Calculated properties

With PBEsol on rescaled r2SCAN geometries, we obtain for a free-standing (100) slab, 0.45 nm thick, of NiSi2 (Fm-3m, cubic) (atomic layers: 3, termination: Si on both faces) (remark: not checked against measurements) an excess energy over the bulk crystal (0 K, surplus atoms referred to diamond Si) of 0.607 eV/atom and an excess energy per nominal surface area (0 K, surplus atoms referred to diamond Si) of 1.67 J/m². With r²SCAN, we obtain for a free-standing 3.96 nm thick (110) film of CuAl2 (I4/mcm) (37 atomic layers, both faces Al-terminated and cut 1.35 Å above the next Al layer) (remark: not checked against measurements) an excess energy over the bulk crystal (0 K, surplus atoms referred to Al metal) of 0.051 eV/atom and an excess energy per nominal surface area (0 K, surplus atoms referred to Al metal) of 1.12 J/m². Calculations on a freestanding [100]-oriented nanowire, 1.46 nm in diameter, of AlRh (Pm-3m, cubic) (38 atoms per unit cell, composition Al19Rh19) with r²SCAN (remark: not checked against measurements) yield an excess energy over the bulk crystal (0 K) of 0.540 eV/atom and an excess energy per nominal surface area (0 K) of 2.40 J/m². With PBEsol on rescaled r2SCAN geometries, we obtain for a freestanding [2-1-10]-oriented nanowire, 0.83 nm in diameter, of MoP (P-6m2, hexagonal) (12 atoms per unit cell, composition Mo6P6) (remark: not checked against measurements) an excess energy over the bulk crystal (0 K) of 1.126 eV/atom and an excess energy per nominal surface area (0 K) of 2.62 J/m². With PBEsol on rescaled r2SCAN geometries, we obtain for a free-standing 1.07 nm diameter [111] nanowire of NiAl (Pm-3m) (38 atoms per repeat, as Al19Ni19) (remark: not checked against measurements) an excess energy over the bulk crystal (0 K) of 0.568 eV/atom and an excess energy per nominal surface area (0 K) of 2.08 J/m². Calculations on a free-standing (111) slab, 1.77 nm thick, of RuSi (Pm-3m, cubic) (atomic layers: 21, termination: Si on both faces) with PBEsol on rescaled r2SCAN geometries (remark: not checked against measurements) yield an excess energy over the bulk crystal (0 K, surplus atoms referred to diamond Si) of 0.140 eV/atom and an excess energy per nominal surface area (0 K, surplus atoms referred to diamond Si) of 1.60 J/m². Calculations on a freestanding [100]-oriented nanowire, 0.76 nm in diameter, of W (Im-3m, cubic) (9 atoms per unit cell) with r²SCAN (remark: not checked against measurements) yield an excess energy over the bulk crystal (0 K) of 1.962 eV/atom and an excess energy per nominal surface area (0 K) of 3.74 J/m². Calculations on a free-standing (100) slab, 0.95 nm thick, of Mo (Im-3m, cubic) (6 monolayers) with r²SCAN (remark: not checked against measurements) yield an excess energy over the bulk crystal (0 K) of 0.715 eV/atom and an excess energy per nominal surface area (0 K) of 3.45 J/m². Calculations on a freestanding [110]-oriented nanowire, 0.8 nm in diameter, of AlRu (Pm-3m, cubic) (16 atoms per unit cell, composition Al8Ru8) with r²SCAN (remark: not checked against measurements; magnetic here, unlike the bulk, perhaps spuriously) yield an excess energy over the bulk crystal (0 K) of 1.155 eV/atom and an excess energy per nominal surface area (0 K) of 2.79 J/m². Calculations on a free-standing 0.46 nm diameter [10-10] nanowire of TaN (P-6m2) (8 atoms per repeat, as Ta4N4) with PBEsol on rescaled r2SCAN geometries (remark: not checked against measurements; partly reconstructed from the ideal cut) yield an excess energy over the bulk crystal (0 K) of 1.779 eV/atom and an excess energy per nominal surface area (0 K) of 3.10 J/m². Calculations on a freestanding [110]-oriented nanowire, 1.33 nm in diameter, of Au (Fm-3m, cubic) (23 atoms per unit cell) with r²SCAN (remark: not checked against measurements) yield an excess energy over the bulk crystal (0 K) of 0.328 eV/atom and an excess energy per nominal surface area (0 K) of 0.99 J/m². Calculations on a free-standing (110) slab, 2.96 nm thick, of AlIr (Pm-3m, cubic) (14 monolayers) with PBEsol on rescaled r2SCAN geometries (remark: not checked against measurements) yield an excess energy over the bulk crystal (0 K) of 0.114 eV/atom and an excess energy per nominal surface area (0 K) of 2.02 J/m².